DFT results

Q: What does r²SCAN give for rhombohedral ScNaSe2 in R3m (fixed ScAgSe2 cell)?
A: The theoretical minimum direct band gap is 2.456 eV.

Task: estimate the GFN1-xTB (tight binding) result for ZrTi3S8 in R-3m.
Answer: incompressibility 29 GPa